B3LYP-D4/C-PCM predicts that the first intermediate in the cleavage of the Hf–O bond of the HfO2 cluster model Hf(OH)3-OHf(OH)3 by HF in aqueous solution (4 further explicit waters, etchant at 1 mol/L, a path on which the metal first binds the new group; at this point: with the bond whole and a new group other than water on the metal) has a Hf-O distance (bond to the leaving group) of 2.202 Å, a Hf-F distance (new bond) of 2.019 Å and an angle between the new bond and the bond to the leaving group of 87 degrees.
B3LYP-D4/C-PCM gives the first transition state for Hf–O bond cleavage in Hf(OH)3-OHf(OH)3 (HfO2 cluster model) by HF in water (1 further explicit water, etchant at 1 mol/L, a path on which the metal first binds the new group; at this point: Hf-F forms and H transfer) a Hf-O distance (bond to the leaving group) of 1.971 Å, a magnitude of the imaginary frequency of 58 cm-1, a Hf-F distance (forming bond) of 3.139 Å and an angle between the forming bond and the bond to the leaving group of 80 degrees.